DFT results

| crystal | functional | remark | result |
|---|---|---|---|
| surface reaction Ru(PF₂)₂(PF₃)₂_ads → Ru(PF₂)(PF₃)₂_ads + PF₂_ads over Ru(0001) | harmonic transition-state theory on RPBE//rev-vdW-DF2 | - | log10 of the forward rate constant in s⁻¹ (200 °C) 10.5; log10 of the forward rate constant in s⁻¹ (300 °C) 10.9; log10 of the forward rate constant in s⁻¹ (400 °C) 11.1; log10 of the backward rate constant in s⁻¹ (300 °C, per site at unit coverages) 9.0 |
| reaction H2O* + O* → 2 OH* on Ni-terminated δ-Ni2Si(100) (axes b < a < c) | harmonic transition-state theory on RPBE//rev-vdW-DF2 | - | log10 of the forward rate constant in s⁻¹ (200 °C, per site at unit coverages) 6.4; log10 of the forward rate constant in s⁻¹ (300 °C, per site at unit coverages) 7.2; log10 of the forward rate constant in s⁻¹ (400 °C, per site at unit coverages) 7.8; log10 of the backward rate constant in s⁻¹ (300 °C, per site at unit coverages) 6.4 |
| the reaction CHCC* → CH* + C2* on Co/Si-terminated CoSi2(110) | harmonic transition-state theory on rev-vdW-DF2 | this method missed its lab check on barriers | log10 of the forward rate constant in s⁻¹ (200 °C) -4.0; log10 of the forward rate constant in s⁻¹ (300 °C) -1.0; log10 of the forward rate constant in s⁻¹ (400 °C) 1.1; log10 of the backward rate constant in s⁻¹ (300 °C, per site at unit coverages) 3.2 |
| RhCl(PF₃)₂ + H → Rh(PF₃)₂ + HCl reaction with all species adsorbed on Al/Rh-terminated RhAl(110) | harmonic transition-state theory on rev-vdW-DF2 | this method missed its lab check on barriers; only an estimate, as no saddle converged | log10 of the forward rate constant in s⁻¹ (200 °C, per site at unit coverages) 7.3; log10 of the forward rate constant in s⁻¹ (300 °C, per site at unit coverages) 8.6; log10 of the forward rate constant in s⁻¹ (400 °C, per site at unit coverages) 9.4; log10 of the backward rate constant in s⁻¹ (300 °C, per site at unit coverages) 13.1 |